When the (11$\bar{2}$0) surface of ZnRu$_4$V$_3$ in R$\bar{3}$m (film 6.3 angstroms in thickness) is calculated with DFT-r2SCAN, the surface energy γ is 2.7 J m⁻².
When the (010) surface of In$_2$Ni in Fddd (film 4.7 angstroms in thickness) is calculated with DFT (LDA) (remark: doubtful: it includes the strain energy of another functional's geometry), the surface energy γ is 1.2 J m⁻².
We ran DFT (LDA) on the (010) surface of CoPSe in Pca2$_1$ (film 11.1 angstroms in thickness) (remark: doubtful: it includes the strain energy of another functional's geometry) and found that its surface energy γ is 1.1 J m⁻².
We ran DFT-HSE06 on the (100) surface of AgPdSrSi$_2$ in I$\bar{4}$m2 (film 4.3 angstroms in thickness) (remark: doubtful: it includes the strain energy of another functional's geometry) and found that its surface energy γ is 0.9 J m⁻².
We ran SevenNet-l3i5 (machine-learned potential) on the (100) surface of Ni$_8$PtCo$_2$ in C2/m (film 6.1 angstroms in thickness) and found that its surface energy γ is 2.8 J m⁻².
When the (010) surface of Zn$_3$AgRh$_2$ in Cmmm (film 19.0 angstroms in thickness) is calculated with rev-vdW-DF2 (remark: doubtful: it includes the strain energy of another functional's geometry), the surface energy γ is 1.8 J m⁻².
When the (001) surface of ScGe$_3$ in Cmcm (film 9.5 angstroms in thickness) is calculated with SevenNet-l3i5 (machine-learned potential), the surface energy γ is 0.9 J m⁻².
When the (100) surface of SnNi$_2$Pu$_2$ in P4/mbm (film 3.5 angstroms in thickness) is calculated with DFT-PBEsol (remark: not the ground state), the surface energy γ is 1.5 J m⁻².
We ran r2SCAN-L on the (11$\bar{2}$0) surface of SrBaF$_2$ in R$\bar{3}$m (film 11.0 angstroms in thickness) (remark: doubtful: it includes the strain energy of another functional's geometry) and found that its surface energy γ is 0.4 J m⁻².
When the (10$\bar{1}$0) surface of MoTa$_5$ in P$\bar{3}$m1 (film 8.0 angstroms in thickness) is calculated with DFT-PBEsol, the surface energy γ is 3.1 J m⁻².
We ran optB88-vdW on the (100) surface of Ga$_2$ZnMgSr in I$\bar{4}$m2 (film 8.7 angstroms in thickness) (remark: doubtful: it includes the strain energy of another functional's geometry) and found that its surface energy γ is 1.1 J m⁻².
When the (001) surface of MgSrGe in Pnma (film 16.9 angstroms in thickness) is calculated with DFT-r2SCAN, the surface energy γ is 0.8 J m⁻².
When the (110) surface of AuMoTi$_2$ in Fm$\bar{3}$m (film 6.7 angstroms in thickness) is calculated with DFT-HSE06 (remark: doubtful: it includes the strain energy of another functional's geometry), the surface energy γ is 2.2 J m⁻².
We ran SevenNet-0 (machine-learned potential) on the (001) surface of AlCaF$_6$ in Fm$\bar{3}$m (film 4.0 angstroms in thickness) and found that its surface energy γ is 0.3 J m⁻².
We ran DFT-PBEsol on the (001) surface of VNaF$_4$ in P2$_1$/c (film 11.0 angstroms in thickness) and found that its surface energy γ is 0.5 J m⁻².
We ran DFT-HSE06 on the (100) surface of BiInMg$_2$ in Pmmn (film 10.5 angstroms in thickness) (remark: doubtful: it includes the strain energy of another functional's geometry) and found that its surface energy γ is 0.3 J m⁻².